Calculated properties

Q: What does HSE give for InI (indium(I) iodide) in #225 (in the unit cell of InAt)?
A: The calculated smallest direct gap is 2.001 eV.

Q: What does PBE0 give for ZnHg₄Se₂Te₃ in #8?
A: The calculated smallest direct gap is 0.526 eV.